DFT results

With DFT-PBE, we obtain for IrNi3Ge2Si2 (space group Pm) (+1.5% biaxial strain in the (100) plane) a mean atomic volume of 14 Å^3/atom. Experimentally, unstrained RbCl (NaCl type, Fm-3m) has a band gap of 8.2 eV. With DFT-HSE06, we obtain for rock-salt RbCl (+3% biaxial strain in the (001) plane, other dimensions held) a theoretical lowest direct band-gap energy E_dir of 6.055 eV.